Q: What does PBEsol give for the (100) surface of Ni2Cu3 in C2/m (3.6 Å film)?
A: The workfunction is 4.83 eV.

Q: What does PBEsol give for a tetragonal Ru₂HgSi(110) slab in P4/mmm (4.1 Å film)?
A: The workfunction is 4.74 eV.